When the reaction O-H* + HfCp(NMe2)3 → O-Hf(C5H5)(NMe2)2* + HNMe2 (HfCp(NMe2)3 = (cyclopentadienyl)tris(dimethylamido)hafnium) at a full inhibitor layer of benzenethiol (bound by PhSH + OH* → C6H5S* + H2O; 4.2 per nm²) on amorphous HfO2 with 6.7 OH/nm² (in-plane cell area 1.19 nm², pressure of the gas 10 Pa) is calculated with transition-state theory on r²SCAN+rVV10 (remark: not checked against measurements; a higher saddle may lie on the way; a surface atom is drawn up, over an unknown barrier; an unconfirmed saddle; one patch of a glass that a learned potential made; with estimated vibrations), the Ea(from adsorbed state, 250 °C) in the Arrhenius rate law is 3.19 eV, the base-10 logarithm of the Arrhenius A factor for reaction from the adsorbed precursor state in s⁻¹ at 250 °C is 8.1, the log10 of the rate constant from the adsorbed state in s⁻¹ at 250 °C is -22.7 and the log10 of the reactive sticking probability at 250 °C is -34.9.
We ran transition-state theory on rev-vdW-DF2//r²SCAN+rVV10 on the reaction Ru(EtCp)2 → C14H17Ru* + H* (by C-H scission; Ru(EtCp)2 = bis(ethylcyclopentadienyl)ruthenium) at a full inhibitor layer of acetic acid (bound by AcOH → C2H3O2* + ½ H2; 7.6 per nm²), less one molecule per cell, on clean Ru(0001) surface (in-plane cell area 1.57 nm², pressure of the gas 10 Pa) (remark: not checked against measurements; with estimated vibrations) and found that its Ea(from adsorbed state, 250 °C) in the Arrhenius rate law is 0.96 eV, its log10 of the rate constant from the adsorbed state in s⁻¹ at 250 °C is 3.6, its log10 of the backward rate constant (s⁻¹) at 250 °C is 8.5 and its log10 of the reactive sticking probability at 250 °C is -10.7.
We ran transition-state theory on r²SCAN+rVV10 on the reaction O-H* + SiMe2(NMe2)2 → O-SiMe2(NMe2)* + HNMe2 (SiMe2(NMe2)2 = bis(dimethylamino)dimethylsilane) on SiOCH, modeled as methylated amorphous SiO2 with 2.8 Si-CH3 and 1.4 OH per nm² (in-plane cell area 1.45 nm², pressure of the gas 10 Pa) (remark: this method missed its lab check on sticking probabilities; one patch of a glass that a learned potential made; the slab may have a lower form) and found that its Ea(from adsorbed state, 250 °C) in the Arrhenius rate law is 0.64 eV, its base-10 logarithm of the Arrhenius A factor for reaction from the adsorbed precursor state in s⁻¹ at 250 °C is 11.1, its log10 of the rate constant from the adsorbed state in s⁻¹ at 250 °C is 4.9, its log10 of the backward rate constant (s⁻¹) at 250 °C is -0.5 and its log10 of the reactive sticking probability at 250 °C is -5.4.
When the reaction Si-H* + aniline → Si-NHPh* + H2 on β-Si3N4(0001) with 6.0 Si-H and 6.0 NH per nm² (1.50 nm² cell, gas at 10 Pa) is calculated with transition-state theory on HSE06-D3(BJ)//r²SCAN+rVV10 (remark: r2SCAN+rVV10 missed its lab check on sticking probabilities), the Ea(from adsorbed state, 250 °C) in the Arrhenius rate law is 2.25 eV, the log10 of the rate constant from the adsorbed state in s⁻¹ at 250 °C is -9.5, the log10 of the backward rate constant (s⁻¹) at 250 °C is -12.4 and the log10 of the reactive sticking probability at 250 °C is -20.2.
When the reaction C3H7O* + H2 → iPrOH + H* at a full inhibitor layer of isopropanol (bound by iPrOH + OH* → C3H7O* + H2O; 3.6 per nm²) on amorphous Al2O3 with 7.2 OH/nm² (in-plane cell area 1.11 nm², pressure of the gas 10 Pa) is calculated with transition-state theory on optB88-vdW//r²SCAN+rVV10 (remark: r2SCAN+rVV10 missed its lab check on layers' densities and losses; one patch of a glass that a learned potential made; the slab has a lower form), the Ea(from adsorbed state, 250 °C) in the Arrhenius rate law is 1.67 eV, the log10 of the rate constant from the adsorbed state in s⁻¹ at 250 °C is -4.4, the log10 of the backward rate constant (s⁻¹) at 250 °C is 13.0, the Arrhenius activation energy for desorption of the gaseous product at 250 °C is 0.95 eV, the log10(k_des/s⁻¹) of the gaseous product at 250 °C is 9.0 and the log10 of the reactive sticking probability at 250 °C is -22.1.
When the reaction Mo(NMe2)4 → C8H23MoN4* + H* (by C-H scission; Mo(NMe2)4 = tetrakis(dimethylamido)molybdenum) on clean W(110) surface (in-plane cell area 1.13 nm², pressure of the gas 10 Pa) is calculated with transition-state theory on rev-vdW-DF2//r²SCAN+rVV10 (remark: this method missed its lab check on sticking probabilities; a lower, reacted state exists; other bonds change too; the adsorbed molecule has a nearly broken bond; with estimated vibrations), the Ea(from adsorbed state, 250 °C) in the Arrhenius rate law is 0.41 eV and the log10 of the rate constant from the adsorbed state in s⁻¹ at 250 °C is 9.0.